Simulation summary

| Compound | Symmetry | Functional | Calculated band gap [eV] |
|---|---|---|---|
| CaHfO5Si | C2/c | HSE | 6.75 |
| AgCdNaS2Se2Si | P1 | HISS | 2.64 |